| formula | symmetry | case | method | density of states within about 0.4 eV of the Fermi level [states/eV per atom] |
|---|---|---|---|---|
| YScAsSe | R3m | - | optB86b-vdW | 0.472 |
| V5Au | Cmmm | Ag substituting for Au, 1 in 4 | HSE06 | 0.619 |
| Sc2Zr2BiAs | I4mm | - | r2SCAN | 0.832 |
| BaBi4O6Cl2 | I4/mmm | V_O⁰ center (next to 2 Bi), 26-atom cell | vdW-DF2 | 0.099 |
| V2P | Pnma | - | r2SCAN | 0.748 |
| CaY2Cu | P4/mmm | Li substituting for Cu, 1 in 8 | LDA | 1.335 |
| Pd3Ge | I4/mcm | Cu_Pd center (13-fold site), 1 in 24 | HSE06 | 0.205 |
| Ti3SiCN | P-3m1 | - | SG4 | 0.344 |
| Ge3Si8C | Cm | V_Ge⁰ center (next to 1 C), 36-atom cell | GFN1-xTB (tight binding) | 0.288 |
| Y4InSe3 | I4/mmm | S_Se center (site 2 of 2), 1 in 15 | HSE06 | 0.258 |
| Pd3Se4 | R-3m | - | HSE06 | 0.307 |
| Sc4SiS3 | I4/mmm | - | LDA | 0.382 |